DFT results

TASK gives LaY3Hf2Ta2N10 (space group Pm, no. 6) a calculated E_g^dir − E_g (TASK) of 0.23 eV.
TASK predicts that Li3Ta6W2Ir8Al5Sn3 (space group R3m, no. 160) has a calculated E_g^dir − E_g (TASK) of 0.02 eV.
TASK gives Sn2(BF4)F3 (space group P213) a calculated E_g^dir − E_g (TASK) of 0.00 eV.
TASK predicts that LuHfTaN4 (space group Cmc2_1, no. 36) has a calculated E_g^dir − E_g (TASK) of 0.35 eV.
TASK gives jadeite (NaAlSi2O6) (space group C2/c) a calculated E_g^dir − E_g (TASK) of 0.00 eV.
TASK gives ThTaN3 (space group Pnma, no. 62) a calculated E_g^dir − E_g (TASK) of 0.00 eV.
TASK gives KBaScMoO6 (space group F-43m, no. 216) a calculated E_g^dir − E_g (TASK) of 0.04 eV.
TASK gives AlTaN2 (space group P6_3/mmc, no. 194) a calculated E_g^dir − E_g (TASK) of 0.39 eV.
TASK gives LiAlC (space group P4/nmm, no. 129) a calculated E_g^dir − E_g (TASK) of 0.38 eV.
TASK predicts that MgAl2O4 spinel (space group Fd-3m) has a calculated E_g^dir − E_g (TASK) of 0.01 eV.
TASK predicts that NdThB2CN3 (space group R32, no. 155) (remark: 4f levels left out) has a calculated E_g^dir − E_g (TASK) of 0.01 eV.
TASK predicts that Be3TaN3 (space group P-6m2, no. 187) has a calculated E_g^dir − E_g (TASK) of 0.24 eV.